Calculated properties

r²SCAN+rVV10 run on amorphous SiO2 with 4.1×10¹⁴ OH/cm², reaction O-H* + AlCl3 → O-AlCl2* + HCl, 1.45 nm² cell (remark: this method missed its lab check on barriers; one patch of a glass that a learned potential made; the adsorbed and transition states count from slightly different forms of the surface; the slab has a lower form) finished: activation barrier from the adsorbed state = 0.68 eV